C18H28Cl4N4O10S2Zn in P-1 by r2SCAN+rVV10 → average Bader volume of N 11.4 Å3, average Bader volume of H 6.3 Å3, average Bader volume of Zn 8.7 Å3, average Bader volume of C 8.6 Å3, average Bader volume of O 16.0 Å3, average Bader volume of S 4.9 Å3
In$_5$Pb$_3$ in P4/mmm by r²SCAN → average Bader volume of In 26.6 Å3, average Bader volume of Pb 30.7 Å3
Y2NiRhO6 in P21/c by r2SCAN+U → average Bader volume of Y 11.9 Å3, average Bader volume of Ni 8.3 Å3, average Bader volume of Rh 10.7 Å3, average Bader volume of O 11.6 Å3
Li2PtTeO6 in Pnn2 by r²SCAN → average Bader volume of Li 3.0 Å3, average Bader volume of Pt 12.6 Å3, average Bader volume of Te 8.9 Å3, average Bader volume of O 12.8 Å3
CaZrBi in I4/mmm by r2SCAN+rVV10 → average Bader volume of Ca 15.4 Å3, average Bader volume of Zr 22.7 Å3, average Bader volume of Bi 45.1 Å3
Ti2MnGa2 in P4/mbm by r²SCAN → average Bader volume of Ti 11.7 Å3, average Bader volume of Mn 16.5 Å3, average Bader volume of Ga 19.6 Å3
La$_6$FeBr$_{10}$ in P4$_1$ by r2SCAN+rVV10 → average Bader volume of La 24.1 Å3, average Bader volume of Fe 25.3 Å3, average Bader volume of Br 34.1 Å3
Li$_3$Cr$_2$ZrS$_6$ in C2/m by r²SCAN → average Bader volume of Li 3.6 Å3, average Bader volume of Cr 10.3 Å3, average Bader volume of Zr 12.2 Å3, average Bader volume of S 26.5 Å3
Cs$_2$K$_2$OBr$_2$ in I4/mmm by r2SCAN+rVV10 → average Bader volume of Cs 40.5 Å3, average Bader volume of K 20.6 Å3, average Bader volume of O 19.4 Å3, average Bader volume of Br 45.8 Å3
Ba$_3$Ga$_8$ in Immm by r²SCAN → average Bader volume of Ba 28.1 Å3, average Bader volume of Ga 25.0 Å3
BaPdZn$_2$ in Cmcm by r²SCAN → average Bader volume of Ba 28.9 Å3, average Bader volume of Pd 23.3 Å3, average Bader volume of Zn 20.8 Å3
PuIF in P4/nmm by r2SCAN+rVV10 → average Bader volume of Pu 22.0 Å3, average Bader volume of I 37.3 Å3, average Bader volume of F 12.4 Å3